Simulation summary

r²SCAN predicts that a nanosheet of SnNbVS6 in Cm (2-layer) (remark: doubtful) has an E_vac − EF of 6.06 eV. WC predicts that the (001) surface of Zr in Fm-3m (8.9 Å film) has a calculated E_gap of 0.00 eV. Experiment gives bulk Zr (hexagonal, P63/mmc) a band gap of 0 eV (a metal, no gap). GGA-PBEsol predicts that a niobium substitutional on titanium in HfTiO4 in I-4m2 (-1.6% (001) epitaxial strain, dopant fraction 1/5) (remark: doubtful) has a total magnetization of the cell of 0.123 Bohr magnetons and a maximum local spin moment of 0.026 Bohr magnetons. DFT-LDA predicts that Al5GaN4AsP in P3 has an effective mass of electrons of 0.21 m_0. HSE predicts that a nanosheet of Bi2InSbTe6 in Cm (1-layer-thick film) (remark: doubtful) has an E_vac − E_CBM of 4.41 eV. PET-OMAD-S+D3(BJ) (machine-learned potential) predicts that CaCdZn2Br8 in P-1 has a ΔHf of -1.35 eV/atom. GGA-PBE predicts that Ge4Si in I-4m2 has a unit cell dimension a of 4.030 Å and a unit-cell parameter c of 28.36 Å. GGA-PBEsol gives the (100) surface of RuCoNiCu in I-4m2 (3.6 Å film) an E_surf of 2.41 J/m². PBE+D3(BJ) predicts that Na4MgTe2Cl2 in I4/mmm has an atomic volume of 25.2 Å3/atom. rev-vdW-DF2 predicts that a neutral vacant germanium site in Zn3GeO4 in R3m (supercell size: 32 atoms) has an average outward breathing displacement of the defect's nearest neighbours of 0.213 Å and a maximum host-atom displacement of 0.508 Å. PBE+rVV10L gives Ti3InO6 in R3 (remark: doubtful: it includes the strain energy of another functional's geometry) a ΔHf of -2.56 eV/atom. PET-OMAD-S (machine-learned potential) gives Nb4C4N in Cm an atomic volume of 11.7 Å3/atom. PET-OMAD-S (machine-learned potential) gives the (10-10) face of cadmoselite (CdSe) (t_film = 18.6 Å) an E_surf of 0.30 J/m². LDA+SOC predicts that the (001) face of In in Im-3m (t_film = 9.3 Å) (remark: doubtful) has a DOS within ~0.2 eV of EF of 0.484 states/eV per atom. MACE-MPA-0 (machine-learned potential) gives a mercury substitutional on scandium in ScAl2N3 in P63mc (on 1 of 6 sublattice sites) a ΔE_sub of 6.12 eV. r²SCAN gives the (11-20) face of AuCuSnBi in P3m1 (t_film = 6.5 Å) a mean distance to the closest neighbouring atom of 2.675 Å, a distance between the top and bottom atomic planes of the slab of 4.682 Å and a shortest interatomic contact of 2.607 Å. GGA-PBE predicts that a nanosheet of Zn2PI (remark: doubtful) has a VBM depth below vacuum of 4.06 eV. optB88-vdW gives the (10-10) face of Zr2NbN3 in P-3m1 (t_film = 11.0 Å) a DOS within ~0.2 eV of EF of 0.455 states/eV per atom. GGA-PBEsol predicts that the (11-20) face of TaMoCN in P-6m2 (t_film = 7.3 Å) has an E_surf of 2.93 J/m². GGA-PBEsol predicts that ZrIn3CN3 in Pm-3m has a unit cell dimension a of 4.672 Å, a calculated density of 7.976 g/cc, a mean distance to the closest neighbouring atom of 2.336 Å, a mean interatomic distance between indium and its 6 nearest neighbouring atoms of 2.336 Å and a mean interatomic distance between zirconium and its 6 nearest neighbouring atoms of 2.336 Å. GGA-PBEsol predicts that GaN has a calculated E_gap of 1.88 eV. Experiment gives it a band gap of 3.4 eV (hexagonal). PET-MAD-S 1.6+D3(BJ) (machine-learned potential) predicts that the (010) face of orthorhombic AgInS2 (t_film = 16.3 Å) has an E_surf of 0.53 J/m². GGA-PBEsol gives a neutral S vacancy (site 2 of 2) in Pb3S2Se in P-3m1 (36-atom cell) an average outward breathing displacement of the defect's nearest neighbours of -0.069 Å and a maximum host-atom displacement of 0.084 Å. HSE06@PBE gives the (001) surface of AgTaS3 in Pnma (6.1 Å film) a calculated E_gap of 1.59 eV. PW91 predicts that the (001) face of MgO (t_film = 10.5 Å) has an E_surf of 0.89 J/m². When it is measured, the surface energy is 1.15 J/m² ((001) face, extrapolated to 0 K). HSE predicts that the (11-20) face of InGaZnO4 in R3m (t_film = 4.9 Å) has an E_vac − E_CBM of 4.03 eV. DFT-LDA predicts that a nanosheet of SnGeSe2 in P21/m (1-layer-thick film) has an E_vac − E_CBM of 4.21 eV. PBE+D3(BJ) predicts that a neutral antimony antisite on the selenium site in BiSbSeTe2 in R3m (supercell size: 35 atoms, reference: pure elements) has a ΔEf of 0.88 eV. GGA-PBEsol gives a neutral vacant magnesium site in B2 MgSc (Mg-rich environment, 32 atoms per supercell) a ΔEf of 1.77 eV. DFT-LDA predicts that the (111) face of cubic CaF2 (t_film = 15.9 Å) (remark: doubtful: it includes the strain energy of another functional's geometry) has an E_surf of 0.63 J/m². Measurements on it find a surface energy of 0.45 J/m² ((111) face, 298 K). r²SCAN gives a neutral Ge vacancy in Ge2SiC in P-4m2 (32-atom cell) a DOS within ~0.4 eV of EF of 0.187 states/eV per atom. GGA-PBE gives rock-salt PbTe in Fm-3m a unit cell dimension a of 6.563 Å, a calculated density of 7.868 g/cc, a mean distance to the closest neighbouring atom of 3.281 Å and a mean interatomic distance between lead and its 6 nearest neighbouring atoms of 3.281 Å. Experimentally, it has a = 6.454 Å (fcc, 298 K) and a density of 8.16 g/cm³ (given as specific gravity).